Formula	Space group	Theory	Computed band gap [eV]
TiNi2Cu	P4/mmm	HSE06	0.00